DFT results

Within hybrid DFT (HSE06), monoclinic CaCu₂ZrS₄ (space group Pc) is found to have a theoretical smallest direct gap of 1.914 eV.
orthorhombic PdNi₃Si₈ (space group Cmmm) was studied in SevenNet-0 (machine-learned potential), where its volume equals 14.1 Å³ per atom.
Within MACE-MPA-0 (machine-learned potential), Na3H6NbO7 (space group R3) is found to have a shear modulus (Hill average) of 18.85 GPa, a Young's modulus (Hill average) of 48.60 GPa, an elastic constant C11 of 58.24 GPa, an elastic constant C12 of 24.95 GPa, an elastic constant C13 of 24.66 GPa and an elastic constant C33 of 85.29 GPa.
B1 indium monoselenide was studied in PBE+D3(BJ), where its energy of formation equals -0.45 eV per atom. Experimentally, InSe (rhombohedral, R3m) has a formation enthalpy of -118 kJ/mol (298 K).
trigonal LaAl₂Ge₂ (space group P3̄m1) was studied in PBE+SOC, where its density of states within about 0.2 eV of the Fermi level equals 0.370 states/eV per atom.
InAlAsP (space group Pmm2) was studied in DFT (LDA), where its theoretical band gap equals 0.69 eV.
NaBa2Ni3O6 (space group Fmmm) was studied in DFT (r2SCAN), where its theoretical gap between filled and empty bands at the mesh's k-points, which can be wider than the band gap (0 if under 0.1 eV) equals 0.00 eV.
Within DFT-PBE, CsLiTaNbO6 (space group R3m) is found to have a mean electron mass of 1.03 electron masses.
trigonal Cd₂Sn₂S₃Te (space group P3m1) was studied in PBE+D3(BJ), where its density of states within about 0.2 eV of the Fermi level equals 0.065 states/eV per atom.
trigonal GaAlBi₂ (space group P3m1) (-0.8% [0001] uniaxial strain) was studied in DFT (LDA) (remark: doubtful: the k-mesh, or the interpolation on it, may be too coarse), where its density of states within about 0.2 eV of the Fermi level equals 0.045 states/eV per atom.
tetragonal Mn₃FeNi₄ (space group P4/mmm) was studied in PET-OMat-S (machine-learned potential), where its bulk modulus equals 145 GPa.
Within DFT-PBE, orthorhombic Al₄N₃As (space group Pmm2) (remark: doubtful: the k-mesh, or the interpolation on it, may be too coarse) is found to have a density of states within about 0.2 eV of the Fermi level of 0.105 states/eV per atom.
monoclinic LiAgF₂ (space group Cm) (-1.6% [100] uniaxial strain) was studied in DFT-PBEsol, where its volume equals 11.5 Å³ per atom.
Within rVV10, Sn2SSe (space group Amm2) (on the lattice of Pb2SSe) is found to have a mean electron mass of 0.15 electron masses.
Within PET-MAD-S 1.6 (machine-learned potential), tetragonal Pt₅InP (space group P4/mmm) ((110) biaxial strain, ε = -0.5%) is found to have a volume of 15.7 Å³ per atom.
monoclinic In₂Ga₂P₂SbAs (space group Cm) was studied in DFT (r2SCAN), where its density equals 5.085 g/cm³, its mean distance to the nearest neighbour equals 2.470 Å, its lattice constant a equals 13.67 Å, its lattice constant b equals 8.305 Å, its lattice constant c equals 9.920 Å and its β of the conventional cell equals 133.3 °.